Co (Fm-3m, #225), solute element Al at the (111)-oriented free surface, Al adsorbed at a terrace fcc site, one atom every 7.3 Å along the step direction, unreconstructed stepped (332) surface with 11.3 Å wide terraces separated by close-packed, {111}-microfaceted B steps by RPBE on rescaled PBEsol geometries → Al magnetic moment 0.0 μB
TiSi2 (Cmcm, #63), one excess Al atom, having replaced one Si by kick-out, that Si pushed off its site by r2SCAN meta-GGA → Al magnetic moment 0 μB, relaxation volume ΔV_rel 22.3 Å^3, shortest Al-Si interatomic distance 2.37 Å, shortest Al-Ti interatomic distance 2.55 Å